DFT results

According to vdW-DF2, InI₃ on an otherwise clean Cu(111) surface (not dissociated, surface concentration 1.14E14 cm-2) (remark: partly dissociated, with a bond stretched by over 18%; at best metastable, as a reacted form is lower in r2SCAN+rVV10) has a closest bonding distance of adsorbate I to surface Cu of 2.88 angstrom.